First-principles data

## Tl2Ag7Zn16Al7Te32 (Cm)
HSEsol results
calculated band gap: 1.47 eV

## Y₁₁AlW₁₂O₄₈ (Cm)
r2SCAN+U results
volume: 12.9 A^3/atom

## Zn₃Al₂GeSe₈ (P-4)
HSE06 results
calculated band gap: 2.14 eV

## ErScNi (P-62m)
r2SCAN results
density: 7.31 g/cm^3
energy above the lowest-energy combination of other phases: 23 meV atom⁻¹
density of states at the Fermi level: 0.99 per eV per atom